DFT results

## zb-ZnS(110) at one H2S per top-layer Zn, with 1/3 of the H2S dissociated into SH and H, reaction S-H* + SiH3(NiPr2) → S-SiH3* + HNiPr2 (first ligand exchange), 1.22 nm² cell
r2SCAN+rVV10 results
remark: the reference surface relaxed to a lower form
Si-S bond length of the newly formed bond in the product: 2.22 Å